Calculated properties

Task: estimate the G0W0 from r2SCAN result for tetragonal Th2YSiN5 in P4/ncc, no. 130.
Answer: calculated excess of the least direct gap over the band gap by G0W0, before the exciton 0.02 eV

Task: estimate the r2SCAN+U result for triclinic TcNiLaBaO6 in P1, no. 1.
Answer: volume 12.7 Å³ per atom

Task: estimate the r²SCAN result for monoclinic Cu2LiIO6 in C2/m, no. 12.
Answer: largest atomic moment 0.66 μB, magnetisation 0.00 T and lead of parallel spins over the best other order -13.9 meV per magnetic atom

Task: estimate the PBE result for cubic InAu2Mg in Fm-3m, no. 225.
Answer: formation energy -0.39 eV per atom